Simulation summary

Within PBEsol, CsCaP (#129) (-0.5% (001) biaxial strain) is found to have a volume of 33.2 Å³ per atom. Pd3NiZn2 (#123) was studied in SevenNet-l3i5 (machine-learned potential), where its volume equals 14.1 Å³ per atom.